DFT results

HfO2 (Pca21), Sr on Hf's site, charge -1, spin 1/2, about C1 symmetry, nucleus: Sr with 8 O at 2.32 to 3.04 Å, part of the defect, 2.33 Å from the atom with the most spin by HSE06 (remark: this charge is never the stable one; the electron may be partly the host's own; the isotropic part lacks core polarization) => principal ⁸⁷Sr hyperfine value (smallest in size) -12.0 MHz, principal ⁸⁷Sr hyperfine value (middle in size) -12.0 MHz, principal ⁸⁷Sr hyperfine value (largest in size) -33.2 MHz